Relaxed structures from a DFT study of interstitial O near the interface of amorphous Al2O3 on amorphous InGa3Zn2O8

They can include metastable forms and reference structures, such as a clean host or a free molecule. Learned potentials proposed many of the starting structures, and made any amorphous part.

A periodic cell (Al52Ga30In10O159Zn20), relaxed in r2SCAN:
271
Lattice="11 0 0 0 11 0 0 0 25.3497" pbc="T T T"
O 7.849 9.366 0.225
Ga 8.351 3.926 0.251
O 0.268 9.895 0.268
In 2.493 3.905 0.42
Zn 7.545 0.32 0.703
Zn 3.585 0.701 0.681
O 5.602 7.193 0.744
Ga 5.527 5.229 0.949
Ga 9.567 9.075 0.934
Ga 3.407 7.333 0.99
O 5.766 3.189 1.202
O 3.669 5.466 1.153
O 8.913 5.482 1.203
O 1.49 7.717 1.191
In 10.953 6.186 1.274
O 8.951 2.849 1.64
O 0.347 0.981 1.735
O 2.968 2.311 1.677
Zn 10.899 2.862 1.707
O 3.276 10.112 1.701
Zn 1.43 9.701 1.88
O 8.966 10.549 2.118
O 6.255 0.356 2.171
O 0.751 4.46 2.349
O 9.85 7.797 2.359
Ga 6.031 2.1 2.617
O 3.909 7.836 2.746
O 6.006 5.505 2.778
Zn 8.299 6.395 2.863
Ga 10.282 0.364 3.125
O 7.245 8.002 3.119
Zn 8.662 3.727 3.304
Ga 5.603 7.286 3.265
Ga 3.838 9.878 3.42
Ga 2.817 2.043 3.459
In 7.264 10.018 3.457
O 0.37 9.83 3.584
O 7.27 2.458 3.939
O 4.641 2.553 3.865
Zn 4.764 4.588 3.881
O 0.956 6.729 3.868
Ga 10.72 8.076 3.981
O 2.863 0.366 4.095
Ga 1.252 4.831 4.091
O 10.034 1.84 4.229
Zn 2.812 7.141 4.305
O 8.693 5.237 4.413
O 5.394 9.812 4.39
O 1.736 2.947 4.603
O 3.096 5.204 4.666
O 8.645 10.679 4.903
O 2.916 8.935 5.003
O 5.077 7.249 5.09
Zn 1.595 10.392 5.086
Ga 8.346 1.53 5.17
Ga 5.503 2.506 5.563
O 5.891 4.311 5.578
O 10.092 8.015 5.688
Zn 10.768 2.888 5.808
O 0.538 4.723 5.848
Ga 4.58 8.875 5.939
O 6.68 1.211 6.123
In 7.795 4.905 6.395
Zn 4.83 5.888 6.355
O 8.864 2.824 6.45
In 2.461 3.879 6.534
Zn 10.726 6.302 6.664
In 9.089 9.568 6.664
O 0.605 10.366 6.671
O 4.069 2.454 6.754
O 4.49 10.476 6.964
O 7.047 9.201 7.129
Ga 6.27 10.839 7.301
O 0.979 2.485 7.448
O 1.309 7.081 7.526
O 9.212 5.719 7.633
O 6.314 6.136 7.6
Zn 1.593 0.639 7.721
O 3.675 5.122 7.731
O 4.185 8.08 7.743
Ga 0.882 8.806 7.708
O 8.9 0.246 8.001
In 8.061 2.137 8.384
O 7.001 3.887 8.4
Ga 4.502 1.94 8.466
O 10.166 8.991 8.492
O 6.137 1.094 8.709
Zn 2.914 6.755 8.651
In 6.181 7.881 8.726
Ga 3.851 9.812 8.659
Ga 5.432 4.846 8.829
O 3.172 0.777 8.909
O 2.029 9.558 8.894
Ga 0.355 2.745 9.205
Zn 8.835 5.061 9.389
O 9.6 3.156 9.54
O 0.248 0.896 9.725
O 4.557 3.315 9.68
O 5.426 9.665 9.653
Ga 9.666 10.812 9.67
O 1.642 3.945 9.802
O 4.972 6.29 9.938
O 7.864 7.685 9.893
Ga 9.653 7.922 9.907
Zn 1.904 0.067 10.351
O 10.224 6.277 10.355
Zn 6.328 0.16 10.54
O 8.255 0.835 10.525
O 2.337 6.929 10.689
Ga 3.122 3.335 10.814
O 9.975 9.466 11.008
O 7.64 4.894 11.063
In 0.873 5.404 11.176
O 2.974 9.831 11.323
O 2.499 1.754 11.544
In 9.255 2.317 11.642
Zn 7.559 6.765 11.566
Ga 4.257 6.468 11.659
O 5.354 1.012 12.012
O 0.036 3.446 11.964
O 3.486 4.696 12.032
Ga 2.17 8.362 11.96
O 8.435 4.27 12.134
O 5.865 7.203 12.35
Zn 3.717 0.17 12.504
Ga 1.138 1.538 12.827
O 10.371 0.982 12.883
Ga 9.846 9.134 12.851
O 8.398 7.957 12.952
O 0.605 8.312 13.017
O 3.378 7.472 13.054
O 0.639 5.61 13.275
Ga 6.214 1.792 13.396
O 2.034 0.057 13.527
O 8.066 2.046 13.626
O 6.046 3.64 13.565
Ga 6.647 8.376 13.567
Al 0.074 4.012 13.667
Zn 4.184 4.18 13.732
Al 7.829 4.03 13.849
O 6.525 10.165 13.826
O 1.299 2.827 14.092
Al 0.72 7.027 14.275
O 9.706 10.007 14.469
Ga 9.464 0.911 14.638
O 9.552 3.994 14.56
O 7.506 5.597 14.732
Al 3.725 7.499 14.854
O 4.235 5.716 15.007
O 5.533 1.41 15.136
O 5.794 7.643 15.111
O 3.399 9.298 15.13
Al 2.052 10.477 15.167
O 2.084 6.768 15.31
O 10.338 7.271 15.306
Al 6.477 10.901 15.396
O 3.322 3.444 15.483
Al 5.905 5.815 15.614
Al 8.773 6.498 15.707
O 10.567 1.893 15.916
Al 1.474 2.504 15.86
Al 2.568 5.11 15.884
O 8.092 0.368 15.963
Al 9.988 8.982 15.963
O 0.715 9.659 16.047
O 2.335 0.965 16.059
O 0.862 4.268 16.11
O 8.302 8.219 16.098
Al 4.808 2.723 16.179
Al 9.895 3.581 16.391
O 5.872 4.137 16.445
O 5.767 9.815 16.556
Al 6.639 8.229 16.749
Al 4.107 9.353 16.772
O 8.165 2.876 16.943
O 9.044 5.182 16.893
O 4.103 7.636 17.019
O 6.758 6.378 17.16
Al 7.386 4.422 17.352
Al 8.058 1.23 17.512
O 2.712 5.293 17.629
O 4.388 1.972 17.677
O 2.953 10.206 17.666
O 1.627 2.536 17.817
Al 1.203 9.627 17.785
Al 2.765 1.033 17.938
O 10.267 9.117 18.105
O 10.381 3.465 18.226
Al 2.942 6.968 18.16
O 1.484 7.957 18.232
O 6.616 0.63 18.337
Al 1.258 4.344 18.256
O 9.447 0.825 18.519
O 6.935 8.54 18.475
O 0.971 0.206 18.607
Al 0.009 1.81 18.572
O 0.2 5.739 18.566
Al 7.339 6.834 18.934
Al 9.557 5.056 18.968
Al 10.838 7.435 18.953
O 7.599 4.784 19.073
O 9.082 6.865 19.087
Al 5.221 1.566 19.224
Al 6.464 10.071 19.392
Al 9.544 10.244 19.356
O 3.49 0.939 19.68
O 4.811 9.357 19.652
O 3.539 6.813 19.792
O 6.055 2.917 20.136
O 1.938 4.261 20.05
O 6.04 6.441 20.08
O 8.046 10.079 20.236
O 0.547 1.891 20.284
Al 1.066 0.145 20.496
Al 6.222 4.704 20.526
O 5.806 0.467 20.632
Al 4.989 7.832 20.641
O 2.188 9.739 20.594
O 9.867 4.707 20.689
O 0.277 7.492 20.673
Al 3.864 10.469 20.686
Al 3.009 5.489 20.808
O 10.523 10.311 20.788
Al 1.381 3.054 21.241
O 4.444 4.603 21.381
Al 6.654 1.822 21.494
Al 0.13 5.83 21.546
Al 1.814 8.146 21.537
O 6.336 8.575 21.618
O 1.889 6.249 21.937
O 3.677 8.211 21.891
Al 7.688 9.57 21.901
O 8.332 2.353 21.988
O 7.261 4.888 22.031
O 2.759 2.455 22.248
Al 8.948 4.222 22.158
O 1.094 0.383 22.292
O 0.493 3.992 22.41
O 3.997 10.937 22.489
Al 10.705 10.17 22.606
Al 4.2 3.401 22.664
O 9.173 9.058 22.734
O 5.697 2.471 22.847
O 9.86 6.044 22.774
O 7.182 0.102 22.859
Al 2.563 0.833 23.048
O 0.886 8.81 23.04
Al 6.64 5.769 23.447
O 5.064 6.386 23.448
Al 8.517 1.359 23.473
Al 4.277 7.91 23.49
Al 5.451 10.804 23.537
Al 9.31 7.474 23.561
O 10.02 0.482 23.88
O 9.304 3.795 23.961
O 7.64 7.109 24.05
Al 0.07 3.988 24.085
O 5.445 9.143 24.154
O 4.088 3.497 24.425
O 2.941 8.014 24.636
O 2.147 0.579 24.704
Al 5.752 2.604 24.769
O 6.683 4.581 24.829
Al 1.109 8.379 24.785
O 5.161 0.875 24.904
O 7.577 1.919 24.875
O 0.947 5.187 25.017
O 10.316 7.698 25.009
O 0.541 2.614 25.092
Al 6.639 8.193 25.076
Al 0.434 0.761 25.225

A periodic cell (Al52Ga30In10O159Zn20, charge -2), relaxed in r2SCAN:
271
Lattice="11 0 0 0 11 0 0 0 25.3497" pbc="T T T"
Ga 8.36 3.906 0.247
O 7.855 9.36 0.222
O 0.28 9.904 0.265
In 2.492 3.891 0.439
Zn 7.575 0.329 0.695
Zn 3.612 0.676 0.682
O 5.617 7.175 0.761
Ga 9.578 9.079 0.924
Ga 5.524 5.217 0.972
Ga 3.404 7.328 1.006
O 5.768 3.178 1.208
O 3.666 5.461 1.15
O 8.945 5.466 1.165
O 1.493 7.729 1.202
In 10.975 6.181 1.268
O 8.952 2.821 1.635
O 2.983 2.281 1.672
Zn 10.898 2.845 1.719
O 3.293 10.074 1.685
O 0.336 0.965 1.773
Zn 1.429 9.761 1.891
O 6.26 0.344 2.142
O 8.982 10.557 2.088
O 0.787 4.438 2.315
O 9.858 7.793 2.33
Ga 6.042 2.083 2.621
O 5.996 5.48 2.803
Zn 8.305 6.353 2.819
O 3.917 7.8 2.764
O 7.266 7.971 3.093
Ga 10.244 0.358 3.193
Ga 5.62 7.27 3.296
Zn 8.703 3.612 3.354
Ga 3.845 9.818 3.412
In 7.274 9.997 3.419
Ga 2.838 2.004 3.456
O 0.385 9.833 3.593
O 0.954 6.694 3.838
O 4.654 2.516 3.867
Ga 10.74 8.069 3.938
O 7.268 2.393 3.963
Zn 4.799 4.553 3.954
O 2.874 0.316 4.074
Ga 1.273 4.781 4.07
O 9.996 1.878 4.276
Zn 2.802 7.108 4.323
O 5.419 9.723 4.34
O 8.685 5.198 4.351
O 1.76 2.925 4.571
O 3.102 5.19 4.659
O 8.715 10.662 4.801
O 2.958 8.892 5.006
O 5.14 7.194 5.122
Zn 1.64 10.347 5.121
Ga 8.308 1.47 5.263
Ga 5.506 2.389 5.574
O 5.882 4.217 5.65
O 10.071 7.997 5.614
O 0.521 4.691 5.805
Zn 10.676 2.909 5.901
Ga 4.636 8.832 5.952
O 6.641 1.042 6.094
In 7.775 4.923 6.312
Zn 4.784 5.877 6.418
O 8.747 2.858 6.486
In 2.439 3.839 6.536
Zn 10.754 6.315 6.576
In 9.096 9.536 6.602
O 4.037 2.401 6.718
O 0.635 10.291 6.686
O 4.527 10.429 6.94
O 7.095 9.125 7.158
O 0.961 2.476 7.427
O 9.183 5.807 7.465
O 1.319 7.062 7.466
Ga 6.29 10.748 7.484
O 6.289 6.066 7.631
O 3.62 5.093 7.729
O 8.997 0.285 7.773
Zn 1.533 0.608 7.771
O 4.215 8.018 7.753
Ga 0.886 8.763 7.771
Ga 4.463 1.921 8.438
In 8.101 2.121 8.512
O 10.116 8.946 8.498
Ga 3.871 9.771 8.635
O 6.147 1.198 8.671
Zn 2.885 6.707 8.693
O 7.175 4 8.765
In 6.206 7.829 8.806
O 3.185 0.719 8.885
Ga 5.489 4.82 8.919
O 2.065 9.479 8.937
Ga 0.381 2.705 9.234
Zn 8.835 5.099 9.215
O 9.664 3.225 9.489
O 5.555 9.775 9.475
Ga 9.771 10.743 9.509
O 0.363 0.813 9.568
O 4.507 3.31 9.629
O 1.657 3.925 9.784
O 4.917 6.275 9.967
O 7.837 7.283 9.985
Ga 9.562 7.878 9.954
O 10.178 6.197 10.226
O 8.454 0.74 10.278
Zn 2.002 0.06 10.411
O 2.162 6.879 10.611
Zn 6.348 0.58 10.677
Ga 3.113 3.313 10.827
O 10.003 9.397 10.974
In 0.786 5.348 11.128
O 6.91 2.36 11.402
O 2.972 9.761 11.384
O 2.369 1.772 11.51
In 8.962 2.501 11.621
Ga 4.466 6.346 11.767
Zn 7.871 6.307 11.779
O 10.95 3.441 11.921
Ga 2.188 8.237 11.895
O 3.549 4.653 12.038
O 5.117 0.825 12.243
O 8.44 4.588 12.302
O 6.101 6.934 12.396
Zn 3.571 0.013 12.746
O 10.205 1.102 12.829
Ga 0.98 1.621 12.773
Ga 9.899 9.136 12.816
O 3.501 7.428 12.983
O 8.546 7.861 12.951
O 0.663 8.302 13.024
Ga 6.227 2.022 13.123
O 0.609 5.615 13.23
O 1.792 0.085 13.517
Ga 6.784 8.257 13.532
Al 10.96 4.047 13.607
O 6.006 3.786 13.736
Zn 4.125 4.148 13.781
O 6.687 10.033 13.78
O 8.056 2.21 13.865
Al 7.862 4.106 13.904
O 1.214 2.892 14.082
Al 0.708 7.008 14.255
O 9.744 10.047 14.408
Ga 9.407 0.997 14.604
O 9.6 4.137 14.704
Al 3.745 7.503 14.822
O 7.525 5.63 14.856
O 3.331 9.34 15.036
O 5.554 1.432 15.058
O 4.223 5.721 15.055
O 5.788 7.633 15.081
Al 1.932 10.498 15.142
Al 6.498 10.94 15.243
O 2.095 6.771 15.257
O 10.364 7.277 15.328
O 3.308 3.434 15.497
Al 5.9 5.801 15.641
Al 1.457 2.535 15.843
Al 8.822 6.483 15.756
O 10.562 1.924 15.947
Al 2.596 5.13 15.908
Al 9.959 9.006 15.867
O 8.104 0.339 15.954
O 2.291 0.97 16.034
Al 4.854 2.697 16.117
O 8.316 8.216 16.104
O 0.66 9.669 16.087
O 0.914 4.298 16.222
Al 9.889 3.594 16.441
O 5.848 4.148 16.524
O 5.759 9.866 16.451
Al 6.621 8.273 16.699
Al 4.09 9.435 16.66
O 8.167 2.889 16.997
O 9.04 5.21 17.006
O 4.079 7.722 16.97
O 6.71 6.423 17.203
Al 7.369 4.427 17.392
Al 8.063 1.219 17.484
O 4.396 1.956 17.634
O 2.949 10.222 17.643
O 2.741 5.352 17.651
O 1.636 2.533 17.837
Al 1.183 9.637 17.809
Al 2.769 1.05 17.907
Al 1.257 4.375 18.214
Al 2.972 7.031 18.152
O 10.292 9.129 18.214
O 6.624 0.648 18.345
O 10.394 3.483 18.261
O 1.496 7.978 18.261
O 6.924 8.606 18.436
O 9.442 0.833 18.533
O 0.975 0.214 18.634
Al 0.019 1.822 18.572
O 0.201 5.77 18.607
Al 7.325 6.897 18.914
Al 9.548 5.09 18.971
Al 10.833 7.47 18.982
O 7.58 4.805 19.112
O 9.065 6.899 19.128
Al 5.221 1.594 19.193
Al 6.469 10.111 19.374
Al 9.54 10.265 19.39
O 3.503 0.962 19.666
O 4.836 9.385 19.702
O 3.563 6.855 19.792
O 1.954 4.277 20.039
O 6.031 2.956 20.124
O 6.062 6.499 20.106
O 0.547 1.905 20.299
O 8.032 10.069 20.258
Al 1.06 0.164 20.512
Al 6.239 4.749 20.511
O 5.813 0.51 20.638
O 2.197 9.766 20.618
O 9.865 4.724 20.698
O 0.27 7.523 20.707
Al 4.994 7.862 20.675
Al 3.871 10.514 20.685
Al 3.016 5.514 20.78
O 10.508 10.354 20.83
Al 1.399 3.076 21.225
O 4.449 4.643 21.384
Al 6.638 1.879 21.47
Al 0.134 5.843 21.54
Al 1.819 8.163 21.549
O 6.317 8.582 21.71
O 1.895 6.257 21.923
O 3.671 8.21 21.919
Al 7.687 9.569 21.923
O 8.322 2.359 21.981
O 7.263 4.899 22.04
O 2.773 2.47 22.245
Al 8.95 4.234 22.157
O 1.102 0.399 22.316
O 0.509 3.997 22.409
O 4.006 10.95 22.496
Al 10.711 10.183 22.628
Al 4.203 3.435 22.662
O 9.18 9.058 22.75
O 5.703 2.507 22.846
O 9.872 6.043 22.787
O 7.192 0.088 22.893
Al 2.575 0.853 23.059
O 0.901 8.828 23.056
Al 8.508 1.359 23.462
Al 6.645 5.767 23.463
O 5.07 6.384 23.48
Al 4.285 7.909 23.509
Al 5.461 10.792 23.539
Al 9.316 7.474 23.568
O 10.014 0.49 23.895
O 9.313 3.787 23.953
Al 0.079 3.987 24.079
O 7.65 7.103 24.066
O 5.43 9.146 24.202
O 4.085 3.504 24.428
O 2.945 8.003 24.648
O 2.155 0.595 24.717
Al 5.751 2.614 24.766
O 6.687 4.574 24.84
Al 1.122 8.386 24.796
O 5.165 0.884 24.888
O 7.579 1.931 24.87
O 0.962 5.183 25.007
O 10.333 7.704 25.005
O 0.535 2.613 25.104
Al 6.641 8.185 25.091
Al 0.437 0.766 25.242

A periodic cell (Al52Ga30In10O159Zn20, charge -2), relaxed in r2SCAN:
271
Lattice="11 0 0 0 11 0 0 0 25.3497" pbc="T T T"
Ga 8.367 3.887 0.216
O 7.858 9.355 0.228
O 0.293 9.886 0.279
In 2.52 3.87 0.425
Zn 7.557 0.328 0.707
Zn 3.628 0.627 0.687
O 5.613 7.16 0.741
Ga 9.583 9.072 0.917
Ga 5.54 5.212 0.991
Ga 3.434 7.307 1.03
O 3.678 5.436 1.149
O 5.776 3.172 1.205
O 8.936 5.445 1.151
In 10.967 6.173 1.235
O 1.505 7.702 1.203
O 8.991 2.793 1.581
O 2.986 2.246 1.664
Zn 10.93 2.84 1.677
O 3.293 10.041 1.721
O 0.35 0.959 1.774
Zn 1.431 9.683 1.911
O 8.98 10.541 2.112
O 6.258 0.334 2.172
O 0.764 4.449 2.291
O 9.849 7.779 2.309
Ga 6.008 2.08 2.631
O 5.977 5.474 2.837
Zn 8.276 6.335 2.775
O 3.912 7.745 2.816
O 7.262 7.934 3.121
Ga 10.26 0.352 3.181
Zn 8.721 3.586 3.282
Ga 5.612 7.257 3.417
In 7.282 9.968 3.427
Ga 2.8 1.969 3.45
Ga 3.828 9.773 3.455
O 0.365 9.804 3.603
O 7.269 2.433 3.916
O 4.615 2.5 3.874
O 0.913 6.703 3.875
Zn 4.757 4.546 3.977
Ga 1.222 4.78 4.048
Ga 10.672 8.051 3.953
O 2.865 0.287 4.113
O 9.922 1.848 4.268
O 8.694 5.165 4.304
O 5.431 9.585 4.318
Zn 2.76 7.088 4.397
O 1.69 2.908 4.522
O 3.043 5.166 4.639
O 8.668 10.635 4.873
O 2.99 8.862 5.066
Zn 1.623 10.279 5.139
Ga 8.203 1.456 5.229
O 5.185 7.083 5.247
Ga 5.391 2.332 5.609
O 9.919 7.949 5.597
O 5.843 4.158 5.677
Zn 10.597 2.865 5.832
O 0.402 4.659 5.761
O 6.536 0.952 5.966
Ga 4.734 8.782 5.991
In 7.759 4.87 6.193
O 8.637 2.784 6.548
In 2.317 3.842 6.514
Zn 4.76 5.75 6.57
Zn 10.64 6.281 6.564
In 8.968 9.473 6.646
O 0.484 10.284 6.636
O 3.916 2.421 6.719
O 4.543 10.415 6.921
O 6.929 9.021 7.104
O 0.86 2.376 7.309
O 1.198 7.105 7.371
O 9.076 5.711 7.476
Ga 6.332 10.777 7.543
Zn 1.497 0.556 7.697
O 3.364 5.145 7.697
O 6.252 5.798 7.828
O 4.2 7.979 7.791
Ga 0.741 8.775 7.751
O 8.539 0.108 8.015
Ga 4.39 1.973 8.443
O 6.077 1.34 8.532
O 10.016 8.925 8.523
Ga 3.817 9.768 8.53
In 7.967 2.207 8.634
Zn 2.728 6.735 8.633
In 6.176 7.747 8.795
O 2 9.536 8.818
O 3.114 0.747 8.854
Ga 0.299 2.651 9.085
Ga 5.608 4.814 9.337
Zn 8.831 5.153 9.318
O 5.506 9.78 9.396
O 0.2 0.772 9.526
O 9.656 3.251 9.453
O 1.54 3.861 9.62
O 7.217 3.984 9.583
O 4.441 3.344 9.682
Ga 9.532 10.824 9.669
O 7.817 7.233 10.034
Ga 9.55 7.865 10.001
O 4.962 6.377 10.125
O 10.239 6.214 10.263
Zn 1.869 10.998 10.3
O 8.373 1.038 10.48
O 1.985 7.079 10.468
Ga 2.921 3.256 10.718
O 9.825 9.456 11.024
In 0.927 5.375 11.143
O 2.972 9.822 11.343
Zn 5.66 10.325 11.254
O 2.301 1.656 11.455
In 9.091 2.61 11.609
O 2.861 4.587 11.932
Zn 7.794 6.355 11.889
Ga 4.874 6.943 11.879
Ga 2.164 8.272 11.863
O 5.846 8.556 11.945
O 0.076 3.39 11.978
O 5.12 0.941 12.16
O 8.631 4.639 12.184
Zn 3.425 0.245 12.626
Ga 0.941 1.65 12.767
O 6.064 5.958 12.822
O 3.453 7.476 12.948
Ga 9.868 9.099 12.88
O 10.154 1.206 13.026
O 8.463 7.889 13.006
O 0.63 8.318 13.026
O 0.58 5.675 13.295
Ga 5.995 1.972 13.396
O 7.755 2.468 13.413
O 1.739 0.11 13.531
Zn 3.397 4.033 13.641
Al 0.172 4.05 13.646
Ga 6.788 8.582 13.556
O 5.28 3.629 13.771
Al 8.261 4.138 13.804
O 6.889 10.378 13.795
O 1.433 2.889 14.081
Al 0.664 7.062 14.34
Al 5.796 5.275 14.547
O 9.827 9.996 14.487
O 9.767 3.863 14.644
Ga 9.687 0.855 14.797
O 7.632 5.455 14.783
Al 3.783 7.528 14.773
O 4.096 5.723 14.88
O 5.755 7.727 14.897
O 3.36 9.365 15.037
Al 1.983 10.517 15.148
O 5.587 1.424 15.171
O 2.084 6.892 15.323
Al 6.625 0.001 15.375
O 10.291 7.283 15.408
O 3.234 3.494 15.656
Al 1.585 2.576 15.912
Al 2.619 5.231 15.934
Al 8.629 6.585 15.887
O 8.232 0.494 15.972
O 2.4 0.985 16.03
O 8.231 8.368 16.023
Al 9.973 8.987 16.011
O 10.724 1.891 16.054
Al 4.843 2.81 16.088
O 0.718 9.699 16.093
O 0.908 4.328 16.207
O 5.891 4.21 16.268
O 5.802 9.878 16.427
Al 9.992 3.63 16.462
Al 6.5 8.17 16.631
Al 4.137 9.471 16.635
O 8.213 2.973 16.949
O 9.162 5.216 16.932
O 4.232 7.76 17
O 7.035 6.458 17.103
Al 7.361 4.573 17.196
Al 8.118 1.344 17.533
O 4.467 2.039 17.633
O 2.761 5.413 17.67
O 3.023 10.248 17.656
Al 1.27 9.666 17.794
Al 2.867 1.087 17.906
O 1.709 2.554 17.853
O 10.285 9.135 18.11
Al 1.305 4.399 18.245
Al 3.057 7.082 18.157
O 6.674 0.668 18.298
O 10.455 3.489 18.269
O 1.552 8.01 18.258
O 6.892 8.594 18.379
O 1.004 0.212 18.626
O 9.48 0.867 18.55
Al 0.079 1.826 18.55
O 0.241 5.778 18.618
Al 9.559 5.094 18.921
Al 7.387 6.923 18.863
O 7.6 4.824 19.001
Al 10.881 7.474 18.957
O 9.121 6.924 19.1
Al 5.29 1.626 19.176
Al 6.499 10.102 19.312
Al 9.567 10.269 19.352
O 3.574 0.986 19.645
O 4.875 9.396 19.714
O 3.606 6.873 19.803
O 1.992 4.282 20.04
O 6.101 2.971 20.113
O 6.11 6.51 20.055
O 8.057 10.035 20.209
O 0.594 1.902 20.284
Al 6.314 4.763 20.449
Al 1.082 0.164 20.505
O 5.876 0.525 20.606
O 2.242 9.788 20.611
O 9.871 4.741 20.661
O 0.306 7.556 20.682
Al 5.04 7.864 20.675
Al 3.917 10.537 20.673
Al 3.054 5.522 20.779
O 10.534 10.337 20.799
Al 1.425 3.078 21.218
O 4.482 4.636 21.363
Al 6.679 1.89 21.463
Al 0.145 5.864 21.496
Al 1.858 8.172 21.539
O 6.355 8.557 21.72
O 1.907 6.26 21.901
O 3.699 8.213 21.923
Al 7.713 9.564 21.89
O 8.361 2.35 21.983
O 7.299 4.901 22.013
Al 8.993 4.242 22.141
O 2.79 2.467 22.241
O 1.115 0.395 22.308
O 0.5 3.985 22.383
O 4.042 10.966 22.482
Al 4.232 3.43 22.64
Al 10.732 10.17 22.61
O 9.202 9.053 22.727
O 5.727 2.495 22.837
O 9.892 6.053 22.752
O 7.218 0.072 22.879
Al 2.593 0.845 23.052
O 0.93 8.827 23.051
Al 6.663 5.753 23.443
Al 8.528 1.335 23.457
O 5.088 6.372 23.455
Al 9.327 7.469 23.55
Al 4.3 7.894 23.513
Al 5.489 10.785 23.534
O 10.035 0.467 23.891
O 9.338 3.799 23.942
Al 0.105 3.965 24.062
O 7.667 7.09 24.063
O 5.443 9.139 24.199
O 4.101 3.485 24.409
O 2.18 0.553 24.709
O 2.965 7.985 24.662
Al 5.762 2.609 24.759
O 6.692 4.558 24.826
Al 1.145 8.373 24.791
O 5.189 0.868 24.895
O 7.593 1.918 24.858
O 0.982 5.16 24.994
O 10.347 7.696 24.988
O 0.57 2.585 25.076
Al 6.65 8.171 25.083
Al 0.462 0.739 25.237
